Calculated properties

Zr3FeN (space group Cmcm) | GGA-PBEsol | enthalpy of formation -0.92 eV per atom
Cd2HgZn2Se5 (space group R3m) | SG4 (remark: doubtful: it includes the strain energy of another functional's geometry) | enthalpy of formation -0.47 eV per atom
Zr4GaSi (space group P4/mcc) | r²SCAN | enthalpy of formation -0.69 eV per atom
MgNi6As4 (space group P-6m2) | MACE-MPA-0 (machine-learned potential) | enthalpy of formation -0.30 eV per atom
HgZn2S3 (space group P3m1) | HSE | enthalpy of formation -0.70 eV per atom
CaCuAl (space group Pnma) | GGA-PBEsol | enthalpy of formation -0.27 eV per atom
Cr3MoB4 (space group Cm) | GGA-PBEsol | enthalpy of formation -0.53 eV per atom
ordered Mg0.5Cd0.5O (space group Pmmn) | SevenNet-0+D3(BJ) (machine-learned potential) | enthalpy of formation -1.93 eV per atom
RhPt3 (space group I4/mmm) | r²SCAN | enthalpy of formation -0.01 eV per atom
LaBi3In4O12 (space group Pm) | HSE | enthalpy of formation -1.69 eV per atom
Ca8Zn3CdSi4 (space group Pm-3m) | MS-PBEl (remark: doubtful: it includes the strain energy of another functional's geometry) | enthalpy of formation -0.28 eV per atom
Pd3V2S8 (space group P-3m1) | r2SCAN+D3(BJ)-ATM | enthalpy of formation -0.74 eV per atom
NbMoSe2Te2 (space group Cm) | r2SCAN+rVV10 (remark: doubtful: it includes the strain energy of another functional's geometry) | enthalpy of formation -0.62 eV per atom
Rh3Co2Ru2Ti (space group Pmm2) | r²SCAN (remark: doubtful: it includes the strain energy of another functional's geometry) | enthalpy of formation -0.11 eV per atom
Pd4CoNi3Ge4 (space group I-42m) | r²SCAN | enthalpy of formation -0.41 eV per atom
InNiSb (space group F-43m) | optB86b-vdW (remark: doubtful: it includes the strain energy of another functional's geometry) | enthalpy of formation -0.15 eV per atom
Ti8CdCu3 (space group C2/m) | optB88-vdW (remark: doubtful: it includes the strain energy of another functional's geometry) | enthalpy of formation -0.08 eV per atom
SnSCNF (space group Pnma) | rev-vdW-DF2 | enthalpy of formation -0.68 eV per atom
Y6Ru5Ag (space group Immm) | r2SCAN+D3(BJ)+SOC (remark: doubtful: it includes the strain energy of another functional's geometry) | enthalpy of formation -0.35 eV per atom
Cu3AgIn4Te8 (space group Cm) | r²SCAN | enthalpy of formation -0.32 eV per atom
ZrSeTe (space group P6_3mc), 2D sheet, 1 layer thick | PET-MAD-S 1.6 (machine-learned potential) (remark: doubtful: it includes the strain energy of another functional's geometry) | enthalpy of formation -1.31 eV per atom
La2PAs (space group R-3m) | vdW-DF-C09 (remark: doubtful: it includes the strain energy of another functional's geometry) | enthalpy of formation -1.58 eV per atom
KCaSbI6 (space group P312) | AM05 (remark: doubtful: it includes the strain energy of another functional's geometry) | enthalpy of formation -1.21 eV per atom
Ba2Ag5BiS6 (space group C2/m) | MS2 (remark: doubtful: it includes the strain energy of another functional's geometry) | enthalpy of formation -0.75 eV per atom
SrPd4Ag (space group F-43m) | rSCAN (remark: doubtful: it includes the strain energy of another functional's geometry) | enthalpy of formation -0.34 eV per atom
As2S5 (space group Fdd2) | r2SCAN+SOC | enthalpy of formation -0.10 eV per atom [experimental value: As2S5 (phase not stated): formation enthalpy = -146 kJ/mol, or -0.216 eV/atom (298 K)]
Ta2Nb2Ru (space group I4/mmm) | GGA-PBEsol | enthalpy of formation -0.22 eV per atom
CoCu3 (space group P-6m2) | HSE (remark: doubtful: it includes the strain energy of another functional's geometry) | enthalpy of formation 0.05 eV per atom
NbWS3Se (space group P2_1/m), 2D sheet, 1 layer thick | r2SCAN+D3(BJ) | enthalpy of formation -0.96 eV per atom
TiVMo2N4 (space group P-6m2) | r²SCAN | enthalpy of formation -1.00 eV per atom
Cr4InAlC2 (space group P-6m2) | r²SCAN (remark: doubtful: it includes the strain energy of another functional's geometry) | enthalpy of formation 0.06 eV per atom
Ta4Nb2MoWCo4 (space group Amm2) | r²SCAN | enthalpy of formation -0.09 eV per atom